{"compound": "orthorhombic Pd4SrSi", "space_group": "Pmma", "method": "r²SCAN", "average Bader volume per Sr atom [Å3]": 17.9, "average Bader volume per Pd atom [Å3]": 19.7, "average Bader volume per Si atom [Å3]": 11.5}
{"compound": "rhombohedral Ag5Na3Cl8", "space_group": "R-3m", "method": "r²SCAN", "electron density-of-states effective mass [m_0]": 0.34, "conduction band effective density of states Nc at 300 K [cm^-3]": 4.9e+18, "energy of the next conduction band above the lowest one [eV]": 1.41, "hole eff. mass [m_0]": 0.86, "hole DOS effective mass [m_0]": 3.3, "300 K effective density of valence-band states NV [cm^-3]": 1.5e+20}
{"compound": "MnRuRhSn", "space_group": "F-43m", "method": "r²SCAN", "logarithmic derivative of the magnetic moment with respect to volume": 0.46, "K [GPa]": 193}
{"compound": "tetragonal Ga2Rh4FeSc", "space_group": "P4/mmm", "method": "r²SCAN", "C11 [GPa]": 328, "C12 [GPa]": 120, "C13 [GPa]": 147, "C33 [GPa]": 297, "C44 [GPa]": 102, "C66 [GPa]": 75.0}